Simulation summary

[DFT (r2SCAN)] orthorhombic AgAu4Pt [No. 65], neutral Pt-site vacancy, simulation box of 36 atoms: density of states within about 0.4 eV of the Fermi level = 0.287 states/eV per atom
[EAM (force field)] monoclinic Ag7Pd5 [No. 12], (100) surface plane, film thickness 12.9 Å: surface energy = 1.27 J/m²
[r2SCAN+SOC] monoclinic Al2As2In3N3 [No. 8], neutral In-site vacancy (site 1 of 3), 30 atoms per supercell, pure elements as reference: defect formation energy = 2.02 eV
[DFT-PBEsol] hexagonal As2In2Mg [No. 194]: density of states within about 0.2 eV of the Fermi level = 0.088 states/eV per atom, shear modulus (Hill average) = 26.34 GPa, Young's modulus (Hill average) = 67.83 GPa, elastic constant C11 = 92.12 GPa, elastic constant C12 = 31.45 GPa, elastic constant C13 = 31.66 GPa
[hybrid DFT (HSE06)] triclinic Hf4NO [No. 2], neutral Hf-site vacancy (next to 1 N and 2 O), 36 atoms per supercell, pure elements as reference (remark: doubtful: it includes the strain energy of another functional's geometry): defect formation energy = 3.37 eV
[DFT (LDA)] Ba4Rh2AgAuN2 [I4/mmm]: energy of formation = -0.65 eV per atom
[DFT (r2SCAN)] rhombohedral As2BeK2Rb2 [No. 166], (11-20) surface plane, film thickness 5.7 Å: theoretical smallest direct gap = 0.710 eV
[DFT (r2SCAN)] monoclinic AuBr2ClKRb3 [No. 6] (remark: doubtful): mean electron mass = 0.64 electron masses
[DFT (r2SCAN)] monoclinic Ge4O12TiZr [No. 5], neutral interstitial Li, simulation box of 36 atoms: largest shift of a host atom = 0.343 Å
[rVV10] W2O3I4 [C2/m]: bulk modulus = 49 GPa
[hybrid DFT (HSE06)] trigonal CdSe2TeZn2 [No. 156], (11-20) surface plane, film thickness 8.4 Å: mean distance to the nearest neighbour = 2.485 Å, distance between the film's outermost nuclei = 7.016 Å, shortest distance between two atoms = 2.395 Å
[HISS] tetragonal Fe2PdZr5 [No. 140]: density of states within about 0.4 eV of the Fermi level = 0.501 states/eV per atom
[DFT-PBEsol] Al3GaO4 [C2]: longitudinal speed of sound in a polycrystal = 7.073 km/s, transverse speed of sound in a polycrystal = 3.997 km/s, elastic Debye temperature = 565.5 K
[DFT (r2SCAN)] C14 Mg2Lu [P63/mmc], (10-10) surface, 10.2 Å film: mean distance to the nearest neighbour = 3.072 Å, distance between the film's outermost nuclei = 9.009 Å, shortest distance between two atoms = 2.850 Å
[r2SCAN+rVV10] monoclinic AgCrFO3 [No. 12] (remark: doubtful): hole mass (harmonic mean over directions) = 2.430 m_e
[hybrid DFT (HSE06)] chalcopyrite As2SnZn [No. 122], Ga at the Sn position, 1-in-8 replacement (remark: doubtful: it includes the strain energy of another functional's geometry): substitution energy = 0.22 eV
[PET-MAD-S 1.6 (machine-learned potential)] monoclinic AlAs5Ga5Sb [No. 6], neutral Ga interstitial, 24 atoms per supercell, pure elements as reference: defect formation energy = 2.35 eV
[r2SCAN+SOC] monoclinic La4Pd2Sn5 [No. 12], Y at the La position (15-fold site), 1-in-12 replacement (remark: doubtful: it includes the strain energy of another functional's geometry): substitution energy = 0.36 eV
[hybrid DFT (HSE06)] In2PAs [Cm], (010) surface, 6.3 Å film: surface energy = 0.64 J/m²
[r2SCAN+SOC] tetragonal MoRhZr2 [No. 123], Nb at the Mo position, 1-in-8 replacement: density of states within about 0.4 eV of the Fermi level = 0.782 states/eV per atom
[hybrid DFT (HSE06)] trigonal Ge2Te3 [No. 162], two-dimensional structure, 2L: theoretical band gap = 0.00 eV
[r2SCAN+SOC] SmCuSi [P63/mmc]: density of states within about 0.4 eV of the Fermi level = 1.265 states/eV per atom, largest spin moment on one atom = 5.183 μB, largest orbital moment on one atom, in size = 0.895 μB
[DFT (r2SCAN)] monoclinic MgPt2Si2 [No. 12], (010) surface plane, film thickness 3.4 Å: density of states within about 0.2 eV of the Fermi level = 0.571 states/eV per atom
[hybrid DFT (HSE06)] tetragonal Al2Ni2Sc [No. 129], (100) surface plane, film thickness 3.8 Å (remark: doubtful: it includes the strain energy of another functional's geometry): surface energy = 1.56 J/m²
[optB88-vdW] monoclinic Al4GaIn2P7 [No. 8], neutral In-site vacancy (site 1 of 2), simulation box of 28 atoms (remark: doubtful: the moment doesn't fit the electron count, so bands are partly filled on this k-mesh): theoretical widest gap near the Fermi level = 1.290 eV, theoretical gap between filled and empty levels = 0.000 eV
[r2SCAN+D3(BJ)] trigonal Hf4SSe6Te [No. 156]: density of states within about 0.4 eV of the Fermi level = 0.176 states/eV per atom
[rev-vdW-DF2] Ge4Te3SSe4 [P1]: mean electron mass = 0.68 electron masses
[DFT (r2SCAN)] tetragonal BiLa4Te7 [No. 115], neutral Bi on the Te site (site 4 of 5), simulation box of 24 atoms: mean outward shift of the defect site's first shell of neighbours = -0.011 Å, largest shift of a host atom = 0.054 Å
[hybrid DFT (HSE06)] tetragonal C5Hf4Ti [No. 87], (100) surface plane, film thickness 3.6 Å (remark: doubtful): density of states within about 0.2 eV of the Fermi level = 0.066 states/eV per atom
[SOGGA] orthorhombic Rh2Sn [No. 62], (001) surface plane, film thickness 8.0 Å (remark: doubtful: it includes the strain energy of another functional's geometry): surface energy = 1.97 J/m²
[DFT (r2SCAN)] tetragonal Ag2AlPd2 [No. 139], neutral Ag-site vacancy, simulation box of 25 atoms: mean outward shift of the defect site's first shell of neighbours = -0.027 Å, largest shift of a host atom = 0.041 Å
[r2SCAN+D3(BJ)] SbS2 [C2/m], Bi substituting for Sb (site 2 of 2), 1 in 12: lattice constant a = 15.34 Å, lattice constant b = 3.917 Å, lattice constant c = 11.57 Å, mean distance from the doped site to its 5 nearest neighbours = 2.771 Å, change in volume per atom = -0.065 %